- intermetallic BaMg$_{2}$Ga$_{6}$ [Immm], point defect Zn$_\text{Ga}$ (3-fold site), 1 in every 24 substituted: PET-OMat-S (machine-learned potential) energy of substitution 0.12 eV
- calcium iron gallium oxide (CaFeGaO$_{4}$) [Cmcm]: r2SCAN+rVV10 largest local magnetic moment (spin contribution) 3.830 μB